## Fe1 Ga3 [P4<sub>2</sub>/mnm, No. 136], (001) surface, 6.6 Å slab
DFT-r2SCAN results
remark: doubtful
work function φ: 4.43 eV